According to DFT-HSE06, BiAsSe (C2/m) has a computed band gap with SOC of 0.00 eV.